First-principles data

| crystal | space group | system | theory | remark | result |
|---|---|---|---|---|---|
| orthorhombic RuPtCuAl3 | Pmm2 | - | SCAN+rVV10 | - | theoretical band gap 0.00 eV |
| orthorhombic MnFe3PtNi3 | Imm2 | +1% (001) biaxial strain, out-of-plane dimension fixed | r2SCAN meta-GGA | - | electronic density of states near the Fermi level (within about 0.2 eV) 0.604 states/eV per atom; spin polarization around the Fermi energy -53.18 %; maximum site-projected spin moment 3.738 Bohr magnetons; strain energy 2.815 meV per atom; average of the two in-plane principal stresses (tension taken as positive) 3.584 GPa |
| orthorhombic Co5Ga3 | Cmmm | - | MACE-MPA-0 (machine-learned potential) | - | formation energy -0.18 eV atom⁻¹ |
| monoclinic Mn2Ag2AsS6 | C2/m | C2/m ordered phase, 56% dissimilar pairs | r2SCAN meta-GGA | doubtful: the cells may differ in a second way, such as a distortion that only some of them made, so their differences needn't come from the stated change | maximum site-projected spin moment 3.993 Bohr magnetons |
| MgLi2SiTe4 | I-42m | - | DFT (PBEsol) | without LO-TO splitting | highest phonon wavenumber at q = 0 (without LO–TO splitting) 381 1/cm |
| cubic MgZr3N4 | Pm-3m | - | DFT (PBEsol) | - | formation energy -1.75 eV atom⁻¹ |
| orthorhombic FeCo10Ni | Pmm2 | - | HSEsol | - | theoretical band gap 0.00 eV |
| monoclinic As2SO2 | C2 | biaxially strained by +1.5% in the (001) plane | r²SCAN+D3(BJ) | - | average electron effective mass 0.80 m_e |
| orthorhombic CoGeNi2Si4 | Pmm2 | - | PET-OMat-S (machine-learned potential) | - | formation energy -0.14 eV atom⁻¹ |
| orthorhombic PtCo5Al6 | Cmmm | - | PET-OMat-S (machine-learned potential) | - | formation energy -0.65 eV atom⁻¹ |
| cubic Cs2LiSbCl6 | Fm-3m | - | DFT (PBEsol) | - | bulk modulus B 23 GPa |
| FeB4 | Pnnm | +1.5% biaxial strain in the (001) plane | r²SCAN+rVV10 | - | electronic density of states near the Fermi level (within about 0.2 eV) 0.370 states/eV per atom |
| half-Heusler URhSb | - | - | r2SCAN meta-GGA | - | stiffness matrix element C12 88.05 GPa; stiffness matrix element C44 27.95 GPa; maximum site-projected spin moment 2.114 Bohr magnetons; isotropic Poisson ratio (VRH) 0.366; speed of sound (longitudinal, polycrystalline) 3.982 km s⁻¹; polycrystalline transverse sound velocity 1.830 km s⁻¹ |
| hexagonal InPbSb | P6_3mc | +3% (0001) biaxial strain, out-of-plane dimension fixed | r2SCAN meta-GGA | - | theoretical band gap 0.00 eV |
| rhombohedral BaCdPCl | R3m | - | r2SCAN meta-GGA | - | D_calc 4.356 g/cc; mean distance to the closest neighbouring atom 2.843 angstrom; lattice constant a 4.431 angstrom; unit-cell edge length c 21.26 angstrom; average distance from the Cd site to its 6 nearest neighbors 3.148 angstrom |
| orthorhombic GdCoPbSi2 | Aem2 | 10 GPa | PBEsol+U+SOC | - | theoretical band gap 0.00 eV |
| trigonal AcMnTeO6 | P-31m | - | PBEsol+SOC | not the ground state | maximum site-projected spin moment 2.804 Bohr magnetons; largest magnitude of the atomic orbital moment μ_L 0.030 Bohr magnetons |
| orthorhombic HfS3 | Cmcm | biaxially strained by +1% in the (010) plane | rev-vdW-DF2 | - | strain energy 1.741 meV per atom; average of the two in-plane principal stresses (tension taken as positive) 1.459 GPa |
| MnZn3Te2Se2 | Cmm2 | - | r2SCAN meta-GGA | not the ground state | lowest optical phonon frequency at Γ (imaginary shown as negative) 57.34 1/cm |
| tetragonal NbW7 | P4/mmm | ε_[110] = +2.4%, uniaxial | GFN1-xTB (tight binding) | - | atomic volume 16.8 Å³/atom |
| tetragonal FeInO4 | I4_1md | - | OFR2 | - | maximum site-projected spin moment 2.173 Bohr magnetons |
| cubic LiSbF6 | Fm-3m | - | r2SCAN meta-GGA | - | formation energy -2.76 eV atom⁻¹ |
| rhombohedral Pb3HgSTe3 | R3m | - | DFT (PBEsol) | - | formation energy -0.31 eV atom⁻¹ |
| monoclinic KMgCuTe2 | P2/c | - | DFT (PBEsol) | - | average electron effective mass 0.53 m_e |
| Ti7C2N5 | C2/m | - | r2SCAN meta-GGA | - | lattice constant a 10.00 angstrom; unit-cell parameter b 3.016 angstrom; unit-cell edge length c 9.053 angstrom; D_calc 5.245 g/cc; mean distance to the closest neighbouring atom 2.116 angstrom; lattice parameter β (conventional cell) 95.80 deg |
| rhombohedral Cu2Cr3VS8 | R-3m | - | HSE06 hybrid DFT | - | theoretical band gap 0.00 eV |
| Mg2GeS4 | Fd-3m | - | DFT (PBEsol) | doubtful: the gap is so narrow that the bands may be inverted | average electron effective mass 0.08 m_e |
| tetragonal ordered FrNa0.5Li0.5Se | P-4m2 | +3% [100] uniaxial strain, lateral dimensions fixed | sX-LDA | - | theoretical band gap 2.08 eV |
| triclinic C4H4Br2 | P-1 | keeping the C4H4I2 lattice | G0W0+BSE | - | ground-state direct-exciton binding energy 1.221 eV; optical gap (lowest bright exciton) 4.822 eV; refractive index at λ = 589 nm from the Bethe–Salpeter equation 1.709 |
| Cs3TaSe4 | I-42m | - | r2SCAN meta-GGA | - | average electron effective mass 0.94 m_e |
| Sn2PtTe6 | P-3m1 | - | BEEF-vdW | - | bulk modulus B 27 GPa |
| monoclinic Mo5CrN6 | C2/m | - | PBEsol+SOC | - | electronic density of states near the Fermi level (within about 0.4 eV) 0.574 states/eV per atom; maximum site-projected spin moment 2.614 Bohr magnetons; largest magnitude of the atomic orbital moment μ_L 0.029 Bohr magnetons |